DFT results

formula  symmetry  functional  result
Ti6In2N  P-3m1  r²SCAN  shortest Ti–N bond length 2.08 angstrom; shortest Ti–In bond length 2.97 angstrom
As1 Na1 O5 Ru1  C2/c  r²SCAN  average electron effective mass 0.92 m_0
Co4 Ti2 Zr3  C2/m  r²SCAN  average Bader charge of Zr 1.35 e; average Bader charge of Ti 1.08 e; average Bader charge of Co -1.55 e
B1 Co1 Mn1  Fmmm  r²SCAN  ε_1 at 633 nm 4.6; imaginary part of the dielectric constant at a wavelength of 633 nm 23
Ga2 Mg1 S2 Se2  R-3m  r2SCAN + spin-orbit coupling  spin splitting of the valence band 0.00 meV; valence-band spin-splitting coefficient α 0.00 eV Å; conduction-electron spin splitting 0.00 meV; spin-splitting coefficient α for conduction electrons 0.00 eV Å
La2 Mg5 Y1  I4/mmm  r²SCAN  position of the reflectivity dip 740 nm; reflectance at the local minimum of the reflection spectrum 59 %
Al2 Ge1 S4  Cccm  r²SCAN  hole effective mass along [001] 0.29 m_0; hole effective mass along b 1.4 m_0; hole mass along the a-axis 3.8 m_0
Co2 Gd1 P1 Si1  I4mm  HSE06  theoretical band-gap energy 0.00 eV
Sr3Zn2Ga  P4/mmm  r²SCAN  density of states at the Fermi level 0.59 per eV per atom
CuGaTeS  I212121  r²SCAN  average electron effective mass 0.14 m_0
Ca2 P3 Pd1  Fmmm  r²SCAN  Pd 4d orbital occupancy per atom 9.4; centre of gravity of the occupied Pd 4d states with respect to the Fermi energy -3.76 eV; P 3p orbital occupancy per atom 4.0; centre of gravity of the occupied P 3p states with respect to the Fermi energy -3.79 eV
Cl6 Cu1 In1 Pb1  P-31c  r2SCAN+rVV10  average Bader charge of Pb 1.35 e; average Bader charge of Cu 0.73 e; average Bader charge of In 1.74 e; average Bader charge of Cl -0.64 e
Al4 Co3  R-3m  r²SCAN  density of states at the Fermi level 0.32 per eV per atom
Al2 Mg3 Se6  R3  r2SCAN+rVV10  m_n* parallel to the (001) plane 0.27 m_0; m_e* along c 0.24 m_0
La2 Ni1 Pb3 Pt2 Yb1  Amm2  r²SCAN  6s-projected local density of states at the Fermi level per eV per lead atom 0.030; 6p-projected local density of states at the Fermi level per eV per lead atom 0.41
Sr1 Te2  I4/mcm  r2SCAN+rVV10  elastic tensor component C11 63.5 GPa; elastic tensor component C12 39.8 GPa; elastic tensor component C13 18.8 GPa; elastic tensor component C33 56.5 GPa; elastic tensor component C44 22.3 GPa; elastic tensor component C66 43.3 GPa